PET-OMAD-S (machine-learned potential) predicts that orthorhombic WAlSe<sub>4</sub> in Cmmm (remark: without LO-TO splitting) has a top zone-centre optical mode of 363 cm^-1.